Ti4Ag3AuHg8 in I4/mmm was studied in DFT (PBEsol), where its net magnetic moment equals 0.38 μB/atom.